First-principles data

hybrid DFT (HSE06) predicts that In on the As site near the interface of HfO2 on In-terminated InAs(001) (interface 1, upper (001) surface of InAs, cation-terminated, adjoining HfO2: site 8.2 Å within InAs, bonded to 4 In) (remark: one site in one model; this method missed its lab check) has an isotropic In-115 hyperfine coupling of the atom with the most spin (charge state +3) of -389.2 MHz.
hybrid DFT (HSE06) gives near-interfacial arsenic vacancy in the Al2O3/In0.5Ga0.5As(110) system (IF 1, upper (110) In0.5Ga0.5As face against Al2O3, depth 3.1 Å in In0.5Ga0.5As, NN: 2 Ga, 2 In) (remark: one site in one model; this method missed its lab check) an isotropic In-115 hyperfine coupling of the atom with the most spin (charge state +2) of -369.4 MHz.